Simulation summary

- Nb-doped (11-21)[1-100] symmetric tilt GB in hcp Ru, one solute atom per 0.84 nm²: PBEsol (remark: the same calculation in r2SCAN missed its lab check) solute binding energy at the most stable site relative to a substitutional site in bulk Ru, negative if bound -0.36 eV